Computed values

formula & case & functional & remark & C_Q (e²qQ/h) of ¹¹⁵In [MHz] \\
\hline
non-crystalline InGaZnO4 & In atom (bonded to 6 O; to 5 O without the defect; 2.14 Å from the defect) at an O vacancy (charge +2; the missing O was bonded to 3 In and 1 Ga; nearest metals In at 2.1 Å, Ga at 2.3 Å, In at 2.5 Å, In at 3.0 Å and Ga at 3.3 Å) & LAK on r²SCAN geometries & such values missed their lab check, which had only other elements; a learned potential made the glass; includes a lasting rearrangement of the glass & -258 \\